Calculated properties

| formula | theory | remark | energy relative to the C2/m structure [meV/atom] |
|---|---|---|---|
| fluorite-type silica | r²SCAN+D3(BJ) | doubtful: it includes the strain energy of another functional's geometry | 1129 |